DFT results

We ran PBE on the (010) orthorhombic TiNbGe4 surface [Amm2, orthorhombic] (5.6 Å film) and found that its work function is 4.44 eV. When CuPt-ordered Ga2PAs is calculated with r2SCAN, the lattice constant a is 3.930 Å and the lattice constant c is 19.26 Å. When monoclinic NiAgCu4 [Cm, monoclinic] is calculated with MACE-MPA-0 (machine-learned potential), the shear modulus (Hill average) is 44.97 GPa, the Young's modulus (Hill average) is 121.0 GPa, the Poisson's ratio (Hill average) is 0.345, the longitudinal speed of sound in a polycrystal is 4.579 km/s, the transverse speed of sound in a polycrystal is 2.227 km/s and the elastic Debye temperature is 318.1 K. When the P_S defect (site 3 of 3) in trigonal HfTi4S3Se7 [P3m1, trigonal] (16.7% P) is calculated with r²SCAN+D3(BJ), the lattice constant a is 3.546 Å, the lattice constant c is 29.62 Å, the mean distance from the doped site to its 3 nearest neighbours is 2.463 Å and the change in volume per atom is -0.655 %. We ran PBEsol on the V_Ni (q = 0) defect in tetragonal TiNiSi2 [P4/mmm, tetragonal] (32-atom cell) and found that its mean outward shift of the defect site's first shell of neighbours is -0.005 Å and its largest shift of a host atom is 0.278 Å. We ran PBE on a (110) film of Ca2SrPBi (about 9 Å thick (on the ordered crystal's own axes)) and found that its electron affinity is 3.37 eV. When a free-standing 2D crystal of monoclinic HfSnS2Se2 [P2/m, monoclinic] (1 layer) is calculated with r²SCAN+rVV10 (remark: doubtful: it includes the strain energy of another functional's geometry), the energy of formation is -1.01 eV/atom. We ran PBE+D3(BJ) on a free-standing 2D crystal of monoclinic Bi4SeTe5 [Pm, monoclinic] (1 layer) and found that its mean distance to the nearest neighbour is 3.027 Å, its height between the outermost atoms is 7.645 Å, its lattice constant a is 4.304 Å and its lattice constant b is 7.456 Å.